formula & space group & case & theory & remark & result \\
\hline
Te_Se defect in a free-standing InSe monolayer & - & - & dielectric-dependent range-separated hybrid r2SCAN & the defect holds the carrier little better than the perfect sheet does; such values missed their lab check & transition level above valence band (+1/0) 0.20 eV; transition level below conduction band (+1/0) 2.98 eV; transition level relative to the vacuum level (+1/0) -6.75 eV \\
Co on S's site in free-standing monolayer 2H-MoS2 & - & - & HSE06 & such values missed their lab check & transition level above valence band (+1/0) 0.74 eV; transition level below conduction band (+1/0) 1.48 eV; transition level relative to the vacuum level (+1/0) -5.64 eV; transition level above valence band (0/-1) 1.85 eV; transition level below conduction band (0/-1) 0.37 eV; transition level relative to the vacuum level (0/-1) -4.53 eV \\
La interstitial in a-Al$_{2}$O$_{3}$ & - & energetically preferred site of each cell, arithmetic mean over cells & PBEsol on r2SCAN geometries & not checked against measurements; a learned potential made the glass; charge or spin leaves the guest in some cells; a charge between them is left out, as it didn't stay on the guest & transition level above valence band (+3/+1) 2.67 eV \\
rutile magnesium difluoride & - & Fe atom occupying a Mg lattice site & r2SCAN with HSE06 band edges & less sure for a partly filled d or f shell; a charge may not be stable; an unsure finite-size correction; the carriers may be the host's own; the host's gap may be too narrow; this method missed its lab check & transition level above valence band (+2/+1) 0.00 eV; transition level below conduction band (+2/+1) 9.46 eV \\
Ti on B's site in free-standing monolayer h-BN & - & - & r2SCAN+rVV10 + SOC & the electrons may not be bound; such values missed their lab check & transition level above valence band (0/-1) 4.58 eV; transition level relative to the vacuum level (0/-1) -1.46 eV \\
m-hafnium dioxide & - & C-H pair ($\mathrm{C_{O}}$–$\mathrm{H_{i}}$), O site with Hf coordination number 4 and average bond distance 2.20 Å, supercell moment 1 μB for charge 0, 0 μB for charge -1, metastable atomic arrangement for charge 0 & HSE06 & one charge is never the lowest (negative U) & transition level above valence band (0/-1) 2.59 eV; transition level below conduction band (0/-1) 3.13 eV \\
alpha-gallia & No. 167 & As at an interstitial site & DD-RSH-CAM & a lower state may be missing; a charge may not be stable; the host's gap may be too wide; this method missed its lab check & transition level above valence band (+1/-1) 5.84 eV; transition level below conduction band (+1/-1) 0.07 eV \\
4H-carborundum & - & Ca atom occupying a Si lattice site, at the k site of Si, total magnetic moment 2 μ_B for q = 0 and 1 μ_B for q = -1 & DD-r2SCAN & the spin is unsure & transition level above valence band (0/-1) 1.26 eV; transition level below conduction band (0/-1) 2.24 eV \\
cubic scandium(III) oxide & No. 206 & Cu atom occupying a Sc lattice site, at the 8a Wyckoff position with 6 O nearest neighbours, average distance 2.12 Å & HSE06 & less sure for a partly filled d or f shell; the host's gap may be too narrow; this method missed its lab check & transition level above valence band (0/-1) 1.77 eV; transition level below conduction band (0/-1) 3.94 eV; transition level above valence band (-1/-2) 3.92 eV; transition level below conduction band (-1/-2) 1.79 eV \\
Ga interstitial in a-Al$_{2}$O$_{3}$ & - & energetically preferred site of each cell, arithmetic mean over cells & r2SCAN+rVV10 on r2SCAN geometries & not checked against measurements; a learned potential made the glass & transition level above valence band (+3/+1) 1.79 eV \\
diamond cubic Si & Fd-3m & As on Si's site next to interstitial Si, in its lowest form at each charge & r2SCAN & the pair may not be bound; one charge would lose its carrier to a band & transition level above valence band (+3/+1) -0.03 eV; pressure coefficient of the transition level's height above the valence band (+3/+1) 4 meV/GPa; pressure coefficient of the transition level's depth below the conduction band (+3/+1) -22 meV/GPa \\
zinc-blende CdS & F-43m & N on S's site & r2SCAN with HSE06 band edges & a charge may not be stable; this method missed its lab check & transition level above valence band (+3/+2) 0.18 eV; transition level below conduction band (+3/+2) 1.92 eV \\
rhombohedral yttrium oxide fluoride & - & Si at an interstitial site & HSE06 & a lower state may be missing; the host's gap may be too narrow; this method missed its lab check & transition level above valence band (+2/0) 4.89 eV; transition level below conduction band (+2/0) 1.74 eV; transition level above valence band (0/-2) 5.03 eV; transition level below conduction band (0/-2) 1.60 eV \\
diamond-cubic Ge & Fd-3m & Nb on Ge's site & r2SCAN with HSE06 band edges & an unsure finite-size correction; spin-orbit coupling matters here, and is left out; less sure for a partly filled d or f shell; this method missed its lab check & transition level above valence band (+1/0) 0.19 eV; transition level below conduction band (+1/0) 0.57 eV \\
substitutional Os on the Pt site in freestanding 1T-PtSe$_{2}$ monolayer & - & - & dielectric-dependent range-separated hybrid r2SCAN & such values missed their lab check & transition level above valence band (-1/-2) 2.63 eV; transition level below conduction band (-1/-2) -0.15 eV; transition level relative to the vacuum level (-1/-2) -3.81 eV \\
extra Cu atom in OSG (SiCOH) with a CH3:Si ratio of 1:3 & - & energetically preferred site of each cell, arithmetic mean over cells & DD-PBE0 on r2SCAN geometries & not checked against measurements; the glass is a bond-switching model & transition level above valence band (+2/+1) 2.74 eV; transition level above valence band (+1/-1) 6.96 eV \\